Calculated properties

Crystal	Case	Functional	Remark	Ti-H bond distance [Å]	Smallest bond length d(Ti–Si) [Å]	Maximum Ti–Si bond length [Å]	Ti–C(ads) bond length [Å]
bare (001) surface of C54-TiSi₂	surface Ti atom (bonded to H and 8 Si, and to C of the adsorbate; 0.1 Å above the adsorbate-free surface's top heavy atom) beside intact adsorbed GaMe3, surface concentration Γ = 0.64 nm⁻²	r2SCAN+rVV10	the thin slab distorts; the surface is metastable, as it has a lower form; at best metastable, as a reacted form is lower	2.11	2.61	2.86	2.61